Calculated properties

Calculations on NaCaPd6 (P63/mmc) with r2SCAN meta-GGA yield a density of 8.82 g/cm³, a cohesive energy of 3.71 eV/atom and a states at Fermi level of 0.951 per eV per atom. With r2SCAN meta-GGA, we obtain for LaY35UMo5O72 (P1) a density of 5.45 g/cm³. With rev-vdW-DF2, we obtain for rhombohedral Ba4O3 (#166) a density of 5.51 g/cm³, an energy above competing phases of 46 meV/atom and a states at Fermi level of 0.43 per eV per atom. With DFT (PBEsol), we obtain for monoclinic AsCs2In2Sb2 (#14) a density of 5.31 g/cm³ and an energy above competing phases of -20 meV/atom. Calculations on β-potassium ditelluride with r2SCAN+rVV10 yield a density of 3.41 g/cm³ and a cohesive energy of 2.71 eV/atom. With r2SCAN+rVV10, we obtain for monoclinic Nb4O11Tl2 (#12) a density of 6.05 g/cm³ and a cohesive energy of 6.29 eV/atom. Calculations on RbRh4Ge3 (P4/mmm) with r2SCAN+rVV10 yield a density of 7.53 g/cm³, an energy above competing phases of 47 meV/atom, a cohesive energy of 4.97 eV/atom and a states at Fermi level of 0.23 per eV per atom. With DFT (PBEsol), we obtain for tetragonal Hf2KN3 (#139) a density of 8.03 g/cm³ and an energy above competing phases of 31 meV/atom. Calculations on trigonal Cd2I6Sn2Te (#164) with r2SCAN+rVV10 yield a density of 5.59 g/cm³, an energy above competing phases of 14 meV/atom and a cohesive energy of 2.46 eV/atom. With r2SCAN meta-GGA, we obtain for PbCd2HfO6 (R3) a density of 8.64 g/cm³, an energy above competing phases of 48 meV/atom and a cohesive energy of 4.75 eV/atom. Calculations on trigonal Ag3As6CaLa2Mg3 (#157) with r2SCAN meta-GGA yield a density of 5.50 g/cm³, an energy above competing phases of 26 meV/atom, a cohesive energy of 3.67 eV/atom and a states at Fermi level of 0.26 per eV per atom. With r2SCAN meta-GGA, we obtain for triclinic CuGe6Lu7NiZr (#2) a density of 9.51 g/cm³, an energy above competing phases of 103 meV/atom, a cohesive energy of 4.99 eV/atom and a states at Fermi level of 0.62 per eV per atom.